Calculated properties

compound, case, theory, remark, initial-state Ga 1s binding-energy shift (relative to its element's mean in the defect-free film) [eV], initial-state Ga 1s binding-energy shift (relative to the same atom without the defect) [eV]
glassy Ga₂O₃, "Ga atom (bonded to 5 O; 3.95 Å from the defect) at interstitial H (charge -1; as a hydroxyl; nearest metals Ga at 2.4 Å, Ga at 2.5 Å, Ga at 2.7 Å, Ga at 3.3 Å and Ga at 3.3 Å)", r2SCAN, "not checked against measurements; a learned potential made the glass; metals trap two of the electrons; includes a lasting rearrangement of the glass; without the cell's charged background, about 0.2 eV higher per unit of positive charge; with the core hole its sign may differ", -0.24, -0.30
amorphous indium gallium oxide with an atomic In:Ga ratio of 2:1, "Ga atom (with a share of the trapped electrons; neighbours O at 1.85, 1.87 and 1.89 Å; nearest metal In at 2.79 Å; 1.69 Å from the defect) at an O vacancy (charge 0; the missing O was bonded to 2 In and 1 Ga; nearest metals In at 1.6 Å, Ga at 1.7 Å, In at 2.6 Å, In at 3.3 Å and In at 3.6 Å)", r2SCAN, not checked against measurements; a learned potential made the glass; with the core hole its sign may differ, -0.04, 0.31
amorphous phase of In-Ga-Zn-O with 2:3:1 cation stoichiometry, "Ga atom (neighbours O at 1.85, 1.87, 2.15 and 2.16 Å; H at 1.58 Å; nearest metal In at 3.29 Å; 1.58 Å from the defect) at an O vacancy holding two H (charge +2; as one H on metal and a hydroxyl; the missing O was bonded to 2 In and 2 Ga; nearest metals Ga at 1.9 Å, Ga at 2.4 Å, In at 2.5 Å, In at 3.0 Å and In at 3.4 Å)", r2SCAN, "not checked against measurements; a learned potential made the glass; without the cell's charged background, about 0.2 eV higher per unit of positive charge; with the core hole its sign may differ", 0.31, 0.06
amorphous phase of In-Ga-Zn-O with 1:4:1 cation stoichiometry, "Ga atom (bonded to 4 O; to 5 O without the defect; 3.96 Å from the defect) at an O vacancy holding one H (charge -1; as H on metal; the missing O was bonded to 1 In and 3 Ga; nearest metals Ga at 1.8 Å, Ga at 2.0 Å, In at 2.5 Å, Ga at 2.5 Å and Ga at 3.1 Å)", r2SCAN, "not checked against measurements; a learned potential made the glass; metals trap two of the electrons, and in HSE06 such forms are almost never as stable as charge +1; without the cell's charged background, about 0.2 eV higher per unit of positive charge; with the core hole its sign may differ", -0.10, 0.01
amorphous indium gallium oxide with an atomic In:Ga ratio of 1:5, "Ga atom (bonded to 5 O; 3.82 Å from the defect) at an O vacancy holding two H (charge +2; as one H on metal and a hydroxyl; the missing O was bonded to 3 Ga; nearest metals Ga at 1.8 Å, Ga at 2.1 Å, Ga at 2.1 Å, Ga at 3.1 Å and Ga at 3.6 Å)", r2SCAN, "not checked against measurements; a learned potential made the glass; without the cell's charged background, about 0.2 eV higher per unit of positive charge; with the core hole its sign may differ", 0.10, 0.14
amorphous In-Ga oxide (In:Ga = 1:2), "Ga atom (bonded to 4 O and 1 H; to 4 O without the defect; 1.89 Å from the defect) at interstitial H (charge -1; as H on metal; nearest metals Ga at 1.5 Å, Ga at 1.9 Å, Ga at 2.8 Å, In at 3.0 Å and Ga at 3.1 Å)", r2SCAN, "not checked against measurements; a learned potential made the glass; usually not the lowest form at this charge; without the cell's charged background, about 0.2 eV higher per unit of positive charge; with the core hole its sign may differ", -0.11, 0.29
amorphous gallium zinc oxide with an atomic Ga:Zn ratio of 5:1, "Ga atom (bonded to 4 O; 3.76 Å from the defect) at an O vacancy with one H 2.1 Å away (charge -1; as H on metal; the missing O was bonded to 3 Ga; the metals nearest to the vacant site are Ga at 1.5 Å, Ga at 1.7 Å, Ga at 2.5 Å, Ga at 3.5 Å and Zn at 3.5 Å)", r2SCAN, "not checked against measurements; a learned potential made the glass; metals trap two of the electrons; without the cell's charged background, about 0.2 eV higher per unit of positive charge; with the core hole its sign may differ", 0.02, -0.11
amorphous phase of In-Ga-Zn-O with 1:3:6 cation stoichiometry, "Ga atom (bonded to 4 O; to 5 O without the defect; 3.27 Å from the defect) at two interstitial H from a split H2 (charge 0; as one H on metal and a hydroxyl; the metals nearest to either H are Zn at 1.7 Å, Zn at 1.8 Å, Ga at 2.3 Å, Zn at 2.5 Å and In at 2.7 Å)", r2SCAN, not checked against measurements; a learned potential made the glass; with the core hole its sign may differ, -0.25, 0.20